Computed values

1. V₂AlAs₃ [Amm2]: r2SCAN+rVV10 ΔEf -0.52 eV per atom